Computed values

Cs2Hg6S7 in P42nm by HSEsol → computed band gap Eg 1.43 eV; vs measured: band gap 1.63 eV (tetragonal)
ordered Rb0.5K0.5O in Imm2 by QSGW → computed band gap Eg 6.71 eV
Ba2BiInO6 in Fm-3m by r2SCAN meta-GGA → computed band gap Eg 0.08 eV
NaMg2GaS4 in I-4 by HSE06 hybrid DFT → computed band gap Eg 3.73 eV
BaAg2SiSe4 in I-42m by HSE06 hybrid DFT → computed band gap Eg 1.24 eV; vs measured: band gap 1.83 eV (tetragonal)
B9O in Cmcm by HSE06 hybrid DFT → computed band gap Eg 3.31 eV
silver bismuth sulfide in Pnma by HSE06 hybrid DFT → computed band gap Eg 1.77 eV; vs measured: AgBiS2 (cubic distorted rocksalt, Fm-3m): optical gap 0.9 eV (bulk)
Cd4SiS6 in Cc by r²SCANh → computed band gap Eg 2.60 eV; vs measured: band gap 2.75 eV (monoclinic)
Rb3Cu2Cl7 in Ccce by r²SCAN+rVV10 → computed band gap Eg 0.63 eV
LaZnSbO in P4/nmm by HSE06 hybrid DFT → computed band gap Eg 0.61 eV
nickel oxide in P63/mmc by HSE06 hybrid DFT → computed band gap Eg 4.38 eV; vs measured: NiO (rock salt, Fm-3m): band gap 3.7 eV
Rb2CrCl4 in Cmce by r²SCAN+U → computed band gap Eg 1.44 eV
NaSrP in P-62m by HSE06 hybrid DFT → computed band gap Eg 2.01 eV
Tl3GaTe4 in I-42m by HSE06 hybrid DFT → computed band gap Eg 0.33 eV
KAuTe in Pmma by r2SCAN meta-GGA → computed band gap Eg 1.72 eV
BaBe3O4 in P6322 by r2SCAN meta-GGA → computed band gap Eg 4.79 eV